* vacancy-ordered double perovskite Rb2WCl6 (Fm-3m), neutral Rb interstitial, 36-atom cell, from the pure elements: r2SCAN ΔE_f -0.01 eV
* ordered V2CoNiSi1.5Ge0.5 (Fmm2): SevenNet-l3i5 (machine-learned potential) atomic volume 13.7 Å³/atom
* ordered Hf0.5Zr1.5CN (Cm): PBE a 10.88 Å, b lattice parameter 3.282 Å, length of lattice vector c 5.682 Å, β (conventional cell) 100.0 deg
* hcp Cd (P63/mmc), (0001) surface, 13.2 Å film: PBE (remark: doubtful) density of states within about 0.2 eV of the Fermi energy 0.256 states/eV per atom
* ZrTi3 (P63/mmc): PBE density of states within about 0.2 eV of the Fermi energy 1.141 states/eV per atom
* SnGeSiN4 (Pm): PBEsol a 8.008 Å, b lattice parameter 3.127 Å, length of lattice vector c 8.048 Å
* 2H-WTe2, ultrathin sheet, 4 layers: vdW-DF2 (remark: doubtful) directional harmonic mean hole mass ⟨1/m_h*⟩⁻¹ 1.254 m_e
* vanadium tin molybdenum oxide (V2SnMoO8) (Immm): WC (remark: doubtful: it includes the strain energy of another functional's geometry) formation enthalpy -2.05 eV atom⁻¹